Pb3Sn2S2Se3 (R3m) by DFT (LDA) -> lowest optical-branch frequency at the BZ center (negative for an imaginary mode) 31.14 cm⁻¹
cesium thallium mercury sulfide (CsTlHgS$_2$) (#13) by DFT-PBEsol -> ε$_s$ 11.2
PtTe5 (P2/m) by PET-OMat-S (machine-learned potential) -> B$_0$ 29 GPa
W$_3$MoSe$_2$Te$_6$ (#156), uniaxially strained by +2.4% along [1-100], zero transverse strain by r2SCANh -> calculated energy gap 0.50 eV
AuGaTeSe (I212121) by DFT-r2SCAN -> maximum zone-centre phonon frequency ω$_{max}$ of the modelled cell 218.7 cm⁻¹
Ag$_2$PbSnS$_2$Se$_2$ (#5) by DFT-r2SCAN -> cell volume per atom 26.2 Å^3/atom
Nb4S5Se3 (P3m1) by HSE06+D3(BJ) -> single-crystal elastic constant C33 72.91 GPa, single-crystal elastic constant C44 8.17 GPa, Hill-averaged Poisson ratio 0.302
potassium thallium indium chloride (KTlIn$_2$Cl$_4$) (#10) by DD-RSH-CAM -> calculated min. direct gap 3.449 eV
SrGaB$_2$O$_6$ (#148), (0001)-plane biaxial strain: +1% by DFT-r2SCAN -> cell volume per atom 11.4 Å^3/atom
GaAl2P2As (I-4m2) by DFT-r2SCAN -> cell length a 3.913 angstrom, c-axis lattice parameter 16.59 angstrom, calculated density 3.406 g/cm^3, average distance from each atom to its closest neighbor 2.386 angstrom, shortest P–X distance (X in the first shell) 2.375 angstrom, longest P–neighbour distance in the first coordination sphere 2.379 angstrom
Au3VSe4 (P-43m), +1.5% biaxial strain in the (110) plane by DFT-HSE06 -> calculated min. direct gap 1.505 eV, elastic strain energy 2.077 meV/atom, mean biaxial stress (tension positive) 0.791 GPa
KRbI$_2$O$_6$ (#6) by mBEEF -> cell volume per atom 19.0 Å^3/atom